astatine monobromide (AtBr) [Pnma] by HSE06+D3 → E_f -0.1 eV/atom
HfS4Sn [P2/m] by HSE06+D3 → E_f -1.1 eV/atom
N6Ti5Zr [C2/m] by r2SCAN → E_f -1.9 eV/atom
AgAlBe2MgTe5 [C2] by r2SCAN+rVV10 → E_f -0.5 eV/atom